First-principles data

MgNi3 (P-4m2, tetragonal) | PET-OMat-S (machine-learned potential) | formation energy -0.1 eV/atom
Zr3TiPt4Pd8 (I4/mmm) | r²SCAN+SOC | formation energy -0.9 eV/atom